{"compound": "Ru ad-cluster of 3 atoms on Mo(110)", "system": "most stable isomer lying flat on the surface", "method": "r2SCAN+rVV10", "shortest Ru-Ru bond length in the cluster [angstrom]": 2.83, "d_min(Mo_surf) [angstrom]": 2.35, "total Bader charge of the cluster [e]": -1.63, "Σm_Hirshfeld over the cluster atoms (spin only) [Bohr magnetons]": 0.0, "binding energy of the cluster to the surface, relative to the free cluster in the same frozen geometry (positive if bound) [eV]": 15.87}
{"compound": "a 2-atom Ru cluster on hydroxylated α-Al2O3(0001), with 15.3 bridging OH per nm²", "system": "lowest heaped or upright form", "method": "r2SCAN+rVV10", "shortest Ru-Ru bond length in the cluster [angstrom]": 2.14, "d_min(O_surf) [angstrom]": 2.10, "total Bader charge of the cluster [e]": -0.05, "Σm_Hirshfeld over the cluster atoms (spin only) [Bohr magnetons]": 4.0, "binding energy of the cluster to the surface, relative to the free cluster in the same frozen geometry (positive if bound) [eV]": 1.84}